Computed values

[PBEsol] MgSc2Zn in P4/mmm, (110) surface, 9.4 Å film: surface energy = 1.28 J/m²
[r²SCAN] Al2PAs in I-42d, no. 122, (110) slab, 7.9 Å slab: surface energy = 0.93 J/m²
[MS-PBEl] WMoSi2 in P4mm, (110) surface, 13.4 Å film (remark: doubtful: it includes the strain energy of another functional's geometry): surface energy = 2.38 J/m²
[LDA] Au3AgSn3 in R-3, no. 148, (0001) slab, 11.5 Å slab (remark: doubtful: it includes the strain energy of another functional's geometry): surface energy = 0.56 J/m²
[PET-OMat-S (machine-learned potential)] NiCu in C2/m, no. 12, (001) slab, 4.2 Å slab: surface energy = 1.94 J/m²
[HSE06] Pt4PdCu4 in I4/mmm, no. 139, (100) slab, 8.0 Å slab (remark: doubtful: it includes the strain energy of another functional's geometry): surface energy = 2.08 J/m²
[HSE06] ScRh2Si in I4/mmm, (100) surface, 6.2 Å film (remark: doubtful: it includes the strain energy of another functional's geometry): surface energy = 1.85 J/m²
[HSE06] Sc2Rh4Pt2B in I4/mmm, (101) surface, 18.4 Å film (remark: doubtful: it includes the strain energy of another functional's geometry): surface energy = 2.20 J/m²
[PBEsol] CdZn3S3Te in Cm, no. 8, (010) slab, 7.9 Å slab: surface energy = 0.22 J/m²
[PET-OMat-S (machine-learned potential)] HfTaAg in P4/nmm, no. 129, (101) slab, 12.8 Å slab: surface energy = 1.87 J/m²
[r2SCAN+SOC] AuIn in P63/mmc, no. 194, (10-10) slab, 7.4 Å slab (remark: doubtful: it includes the strain energy of another functional's geometry): surface energy = 0.69 J/m²
[Stillinger-Weber (force field)] Cd2HgTe3 in Cc, no. 9, (010) slab, 6.9 Å slab: surface energy = 0.50 J/m²